PET-OMat-S+D3(BJ) (machine-learned potential) run on trigonal ordered Cd0.5Zn0.5O (P3m1), pressure: 10 GPa (remark: without LO-TO splitting) finished: top optical phonon = 597 cm-1
PBEsol run on trigonal Hf3Zr3Al6C10 (P-3m1), under uniaxial strain of -1% in the [0001] direction finished: calculated band gap = 0.00 eV
PBE run on orthorhombic Hf2TiCN2 (Imm2), in the unit cell of Hf2ZrCN2 finished: density of states within about 0.2 eV of the Fermi level = 0.351 states/eV per atom, Drude plasma energy (mean over directions) = 5.652 eV, resistivity times mean free path, ρλ (mean over directions) = 10.46 10⁻¹⁶ Ω m²
PBEsol run on WS2 (tungsten disulfide), isolated sheet finished: lattice constant a = 3.151 Å, lattice constant b = 5.663 Å, mean distance to the nearest neighbour = 2.408 Å, height between the outermost atoms = 3.476 Å